Calculated properties

When a P–vacancy defect pair (P_Si–V_O) in α-quartz SiO2 (spin magnetic moments of 0 and 1 μB in charge states +3 and +2, respectively, metastable in charge state +2) is calculated with hybrid DFT (HSE06) (remark: it has rearranged away from the named sites; the pair isn't bound at some charges; an unsure charge correction), the (2+/3+) level relative to the valence band maximum is 3.17 eV and the (2+/3+) level's depth below the conduction band minimum is 4.65 eV.